## KNa2 (space group P63/mmc)
BLYP results
density of electronic states g(E) within roughly 0.4 eV on either side of the Fermi level: 0.542 states/eV per atom

## Nb7Au (space group P4/mmm)
HSE06 results
density of electronic states g(E) within roughly 0.4 eV on either side of the Fermi level: 0.692 states/eV per atom

## ordered Ta5Ge2.5Si0.5 (space group I422, no. 97)
HSE06 results
density of electronic states g(E) within roughly 0.4 eV on either side of the Fermi level: 0.323 states/eV per atom
shear modulus (VRH average): 129.7 GPa
VRH Young's modulus: 325.5 GPa
stiffness matrix element C11: 421.0 GPa
stiffness matrix element C12: 114.5 GPa
stiffness matrix element C13: 140.3 GPa

## K2BaTa3O9 (space group P-3m1), neutral Ba interstitial, 30-atom cell
r2SCAN+SOC results
density of electronic states g(E) within roughly 0.4 eV on either side of the Fermi level: 0.189 states/eV per atom